With rev-vdW-DF2//PBE0-D3(BJ), we obtain for the gas-phase reaction Hf(N(CH3)2)3Cp → HfH(N(CH3)2)2Cp + CH3NCH2 (remark: the same calculation in ωB97M-V missed its lab check on main-group barriers) a ΔH‡(298 K), single step of 181.6 kJ mol⁻¹.
Calculations on the gas-phase oxidative addition Rh(acac)(CO) + N2H4 → Rh(acac)(NH2)2(CO) (acac: acetylacetonate) with PBE0-D3(BJ)//ωB97X-D3(BJ) (remark: the same calculation in ωB97M-V missed its lab check on activation energies; spin-contaminated) yield an enthalpy of activation at 298 K (singlet pathway, from separated reactants) of 36.2 kJ mol⁻¹.
Calculations on the gas-phase reaction Mo(OMe)6 + NH3 → Mo(NH2)(OMe)5 + MeOH with ωB97M-V//PBE0-D3(BJ) (remark: not checked against measurements; the barrier from the reactants' complex may be much higher) yield an apparent enthalpy barrier of the single step at 298 K, relative to infinitely separated reactants of 80.2 kJ mol⁻¹, a Δ‡G (one step, 298 K, 1 bar, from separated reactants) of 135 kJ mol⁻¹, a Δ‡G (one step, 500 K, 1 bar, from separated reactants) of 170 kJ mol⁻¹ and a Δ‡G (one step, 700 K, 1 bar, from separated reactants) of 203 kJ mol⁻¹.
Calculations on the gas-phase reaction Ru(C6H6) + Si(OH)4 → RuH(OSi(OH)3)(C6H6) (second reactant: a molecular model of a silanol, in a model with no Si-H; surface modeled: silica) with PW6B95-D3(BJ)//ωB97X-D3(BJ) (ωB97X-V for some structures) (remark: not checked against measurements; another of the model's groups binds in the highest saddle, which may lie too low) yield an enthalpic barrier at 298 K from infinitely separated reactants along the triplet reaction path of 27.6 kJ mol⁻¹.
Calculations on the gas-phase reaction ZnI2 + H2S → ZnI(SH) + HI with r²SCAN-D4//PBE0-D3(BJ) (remark: not checked against measurements; the saddle lies below the separated products; the barrier from the reactants' complex may be much higher) yield an apparent enthalpy barrier of the single step at 298 K, relative to infinitely separated reactants of 36.4 kJ mol⁻¹.
With ωB97M-V//ωB97X-D3(BJ), we obtain for the gas-phase abstraction MoH2Cp2 + O → MoHCp2 + OH (remark: this method missed its lab check on activation energies) an enthalpic barrier at 298 K from infinitely separated reactants along the triplet reaction path of -116.5 kJ mol⁻¹.
With ωB97M-V//PBE0-D3(BJ), we obtain for the gas-phase reaction AlH2(NiPr2) → AlH3 + iPrN=CMe2 (remark: not checked against measurements; the saddle lies below the separated products) a one-step activation enthalpy at 298 K of 125.3 kJ mol⁻¹, a ΔG‡ (298 K, 1 bar), one step of 127 kJ mol⁻¹, a ΔG‡ (500 K, 1 bar), one step of 128 kJ mol⁻¹ and a ΔG‡ (700 K, 1 bar), one step of 128 kJ mol⁻¹.
Calculations on the gas-phase reaction Cu(hfac)(vtms) + H2 → CuH(vtms) + Hhfac (hfac: hexafluoroacetylacetonato, vtms: vinyltrimethylsilane) with ωB97M(2)//ωB97M-V (remark: not checked against measurements; the saddle lies below the separated products; oxidative addition wasn't searched) yield an apparent enthalpy barrier of the single step at 298 K, relative to infinitely separated reactants of 125.2 kJ mol⁻¹.
Calculations on the gas-phase reaction Ti(nBu)Cl3 → TiHCl3 + C4H8 (C4H8: 1-butene) with ωB97M(2)//PBE0-D3(BJ) (remark: not checked against measurements; the saddle lies below the separated products) yield a one-step activation enthalpy at 298 K of 125.2 kJ mol⁻¹.
Calculations on the gas-phase conversion of SiH₃N(CH₃)₂ to SiH₃NHNH₂ via protonolysis by N₂H₄ with release of HN(CH₃)₂ with PW6B95-D3(BJ)//ωB97X-D3(BJ) (remark: the same calculation in ωB97M-V missed its lab check on activation energies) yield an enthalpy of activation at 298 K (singlet pathway, from separated reactants) of 94.9 kJ mol⁻¹.
Calculations on the gas-phase reaction AlHMe2 + H2O → AlMe2(OH) + H2 with PBE0-D3(BJ) (remark: not checked against measurements; the reactants first form a complex; the barrier from the reactants' complex may be much higher) yield an apparent enthalpy barrier of the single step at 298 K, relative to infinitely separated reactants of -34.1 kJ mol⁻¹ and an entropy of activation at 298 K and 1 bar (elementary step, from separated reactants) of -149 J/(mol K).
With ωB97M(2)//ωB97M-V, we obtain for the gas-phase reaction SiH2Br2 → SiHBr + HBr (remark: not checked against measurements) a one-step activation enthalpy at 298 K of 277.3 kJ mol⁻¹.